DFT results

WRh5 (10-10) surface in P-62m, #189, slab thickness = 16.3 Å by DFT-PBEsol -> vacuum work function 4.64 eV
ScCu2Al (110) surface in Fm-3m, #225, slab thickness = 4.3 Å by DFT-PBEsol -> vacuum work function 3.77 eV
Ag8Cu (001) surface in P-1, #2, slab thickness = 12.2 Å by DFT-HSE06 -> vacuum work function 4.04 eV
LaYPt2 (010) surface in Amm2, #38, slab thickness = 7.6 Å by r2SCAN+D3(BJ)-ATM -> vacuum work function 3.15 eV
FeNb2S6, Se_S defect (site 1 of 3) in a sheet, 1 out of 18 by MS-B86bl (remark: doubtful) -> vacuum work function 5.46 eV
AgSn2Bi (001) surface in Cmcm, #63, slab thickness = 12.8 Å by DFT-PBEsol -> vacuum work function 4.19 eV
TiVCrMn (110) surface in F-43m, #216, slab thickness = 6.2 Å by DFT-PBEsol (remark: doubtful) -> vacuum work function 4.74 eV
Ta7Mo (100) surface in I4/mmm, #139, slab thickness = 6.9 Å by r2SCAN+rVV10 -> vacuum work function 4.94 eV
Hf2ZnIn, (110) film, approximately 8 Å thick by DFT-r2SCAN -> vacuum work function 3.97 eV
Fe2Al, (0001) film, film thickness ~10 Å, {111}-oriented with respect to the parent cubic axes, Mn in place of the outermost Fe by DFT-HSE06 (remark: doubtful) -> vacuum work function 3.65 eV
epsilon-Ag3Sn (100) surface, slab thickness = 9.6 Å by DFT (LDA) -> vacuum work function 4.86 eV
Zr2PdAl in P4/mmm, (110) surface, 4.2 Å film by DFT (LDA) -> vacuum work function 3.46 eV
ScPtSn, (110) film, ~9 Å thick, outermost Pt replaced by Ni by DFT-PBEsol -> vacuum work function 3.67 eV
Y2NiIn (110) surface in P4/mmm, #123, slab thickness = 7.2 Å by DFT (LDA) -> vacuum work function 3.63 eV
Y6Al2C (111) surface in Fm-3m, #225, slab thickness = 16.6 Å by DFT-PBEsol -> vacuum work function 3.59 eV
V6Mo in R-3, (11-20) surface, 16.7 Å film by DFT-PBEsol -> vacuum work function 4.21 eV
Sc2SnN, (11-20) film, thickness: approx. 10 Å, indexing: ordered cell, substitution: Lu for outermost Sc by DFT-HSE06 -> vacuum work function 3.00 eV
Ba2Au2Sn in Immm, (100) surface, 7.1 Å film by DFT-HSE06 -> vacuum work function 2.68 eV
half-Heusler TaCoSn (110) surface in F-43m, #216, slab thickness = 6.2 Å by DFT-r2SCAN -> vacuum work function 4.51 eV
LiFeO3 (100) surface in Pnna, #52, slab thickness = 4.8 Å by DFT-PBEsol (remark: not the ground state) -> vacuum work function 6.35 eV
SrAg2InGa (010) surface in Imm2, #44, slab thickness = 4.5 Å by DFT-HSE06 -> vacuum work function 3.53 eV
Pd6Sn2Si, (10-10) film, thickness t ≈ 12 Å (ordered-cell indices) by OFR2 -> vacuum work function 4.57 eV
Pd6Ge2Sb in P-62m, (10-10) surface, 18.5 Å film by optB88-vdW -> vacuum work function 4.58 eV
SrMgAgAl2 (010) surface in Imm2, #44, slab thickness = 9.0 Å by DFT-HSE06 -> vacuum work function 3.20 eV
Hf2PtAu, (001) film, thickness: approx. 13 Å, indexing: ordered cell, substitution: Zr for outermost Hf by optB88-vdW -> vacuum work function 2.69 eV
Th2NBiO (100) surface in I-4m2, #119, slab thickness = 8.1 Å by DFT-PBEsol -> vacuum work function 2.94 eV
Zr3RuO, (110) film, about 9 Å thick (on the ordered crystal's own axes), with Sn for the outermost Zr by DFT (LDA) -> vacuum work function 4.28 eV
Sc2AgGa (110) surface in P4/mmm, #123, slab thickness = 11.7 Å by DFT-r2SCAN -> vacuum work function 3.78 eV
In8S11Br, sheet by WC (remark: doubtful) -> vacuum work function 4.30 eV
Sr2NbO4 (100) surface in I4/mmm, #139, slab thickness = 6.0 Å by DFT-HSE06 -> vacuum work function 2.14 eV
Hf2NbTe2 in I4/mmm, #139, sheet, 3 layers thick by rev-vdW-DF2 -> vacuum work function 4.12 eV
1T-TaTe2 in P-3m1, sheet, 4 layers by DFT (LDA) -> vacuum work function 4.67 eV